Computed values

r²SCAN predicts that a Ni_i center in melt-quenched amorphous Zr–O (33.3 at.% Zr and 66.7 at.% O) (averaged over sites, Fermi level at the valence band maximum, referenced to fcc Ni) (remark: the same calculation in HSE06 failed its lab check; a learned potential made the glass) has a defect formation energy E_f in the +4 charge state of -3.70 eV. r²SCAN gives Ni on Hf's site in amorphous HfSiO4 (mean over sites, Fermi level at the valence band's top, against fcc Ni and hcp Hf) (remark: the same calculation in HSE06 failed its lab check; a learned potential made the glass) a defect formation energy E_f in the -1 charge state of 10.58 eV, a defect formation energy E_f in the -2 charge state of 12.19 eV and a defect formation energy E_f in the -3 charge state of 16.50 eV. r²SCAN predicts that a N_O center in melt-quenched amorphous Al–N–O (42.9 at.% Al, 14.3 at.% N and 42.9 at.% O) (site-averaged, EF at the VBM, chemical potentials referenced to molecular N2 and O2) (remark: the same calculation in HSE06 failed its lab check in oxides; a learned potential made the glass) has a defect formation energy E_f in the 0 charge state of 5.16 eV and a defect formation energy E_f in the -1 charge state of 6.14 eV. r²SCAN predicts that a C_i center in melt-quenched amorphous Ti–O (33.3 at.% Ti and 66.7 at.% O) (averaged over sites, EF = E_VBM, μC = E(graphite) per atom) (remark: the same calculation in HSE06 failed its lab check; a learned potential made the glass) has a defect formation energy E_f in the -1 charge state of 6.25 eV and a defect formation energy E_f in the -2 charge state of 9.22 eV. HSE06 predicts that a N_O center in melt-quenched amorphous In–O (40 at.% In and 60 at.% O) (site-averaged, EF at the VBM, chemical potentials referenced to molecular N2 and O2) (remark: this method failed its lab check; a learned potential made the glass) has a defect formation energy E_f in the +1 charge state of 2.98 eV, a defect formation energy E_f in the 0 charge state of 4.92 eV and a defect formation energy E_f in the -1 charge state of 6.47 eV. HSE06 gives a H_i center in melt-quenched amorphous W–O (25 at.% W and 75 at.% O) (arithmetic mean over sites, Fermi level at EV, with respect to molecular H2) (remark: this method failed its lab check; a learned potential made the glass) a defect formation energy E_f in the +1 charge state of -3.90 eV. r²SCAN predicts that a Se_Al center in melt-quenched amorphous La–Al–O (20 at.% La, 20 at.% Al and 60 at.% O) (⟨E_f⟩ over sites, EF − E_VBM = 0 eV, elemental reservoirs: trigonal Se, cubic close-packed Al) (remark: the same calculation in HSE06 failed its lab check; a learned potential made the glass) has a defect formation energy E_f in the +3 charge state of 4.70 eV, a defect formation energy E_f in the +2 charge state of 5.27 eV, a defect formation energy E_f in the +1 charge state of 5.31 eV and a defect formation energy E_f in the 0 charge state of 7.71 eV. r²SCAN gives interstitial Co in amorphous ZnSnO3 (mean over sites, Fermi level at the valence band's top, against fcc Co) (remark: the same calculation in HSE06 failed its lab check; a learned potential made the glass; only 1 of 6 sites gave a value) a defect formation energy E_f in the 0 charge state of 1.32 eV. r²SCAN gives interstitial Ag in amorphous La2Si2O7 (mean over sites, Fermi level at the valence band's top, against fcc Ag) (remark: the same calculation in HSE06 failed its lab check; a learned potential made the glass) a defect formation energy E_f in the +3 charge state of -1.64 eV, a defect formation energy E_f in the +2 charge state of -0.97 eV, a defect formation energy E_f in the +1 charge state of -0.66 eV, a defect formation energy E_f in the 0 charge state of 2.95 eV and a defect formation energy E_f in the -1 charge state of 6.10 eV. r²SCAN gives a Mo_In center in melt-quenched amorphous In–Ga–Zn–O (14.3 at.% In, 14.3 at.% Ga, 14.3 at.% Zn and 57.1 at.% O) (averaged over sites, EF = E_VBM, chemical potentials from bcc Mo and tetragonal In) (remark: the same calculation in HSE06 failed its lab check; a learned potential made the glass; only 2 of 6 sites gave a value) a defect formation energy E_f in the 0 charge state of 0.99 eV. r²SCAN gives a Ru_Hf center in melt-quenched amorphous Hf–Si–N–O (18.2 at.% Hf, 18.2 at.% Si, 18.2 at.% N and 45.5 at.% O) (averaged over sites, EF − Ev = 0, μ(Ru) = E(hcp Ru) and μ(Hf) = E(hcp Hf) per atom) (remark: the same calculation in HSE06 failed its lab check in oxides; a learned potential made the glass) a defect formation energy E_f in the +1 charge state of 7.53 eV, a defect formation energy E_f in the 0 charge state of 7.87 eV, a defect formation energy E_f in the -1 charge state of 9.28 eV and a defect formation energy E_f in the -2 charge state of 11.69 eV. r²SCAN gives a Ru_Si center in melt-quenched amorphous silicon-nitrogen (42.9 at.% Si and 57.1 at.% N) (average over sites, Fermi level at the valence band maximum, relative to hcp Ru and Si) (remark: the same calculation in HSE06 failed its lab check in oxides; a learned potential made the glass) a defect formation energy E_f in the +2 charge state of 5.19 eV, a defect formation energy E_f in the +1 charge state of 4.79 eV, a defect formation energy E_f in the 0 charge state of 5.04 eV, a defect formation energy E_f in the -1 charge state of 6.46 eV and a defect formation energy E_f in the -2 charge state of 8.66 eV. r²SCAN gives Cu on Ga's site in amorphous Ga2O3 (mean over sites, Fermi level at the valence band's top, against fcc Cu and α-Ga) (remark: the same calculation in HSE06 failed its lab check; a learned potential made the glass) a defect formation energy E_f in the 0 charge state of 4.19 eV, a defect formation energy E_f in the -1 charge state of 5.38 eV and a defect formation energy E_f in the -2 charge state of 8.44 eV. r²SCAN predicts that an Ag_i center in melt-quenched amorphous Ta–O (28.6 at.% Ta and 71.4 at.% O) (averaged over sites, Fermi level at the valence band maximum, referenced to fcc Ag) (remark: the same calculation in HSE06 failed its lab check; a learned potential made the glass) has a defect formation energy E_f in the +3 charge state of -2.26 eV, a defect formation energy E_f in the +2 charge state of -2.15 eV, a defect formation energy E_f in the +1 charge state of -1.67 eV, a defect formation energy E_f in the 0 charge state of 2.15 eV and a defect formation energy E_f in the -1 charge state of 5.69 eV.